Computed values

LDA predicts that ordered Cd0.5Zn0.5Al0.5Ga1.5O4 (space group R3m, #160) has a formation energy referenced to the F-43m phases of CdZnGa4O8 and CdZnAl4O8 of 4.223 meV atom⁻¹.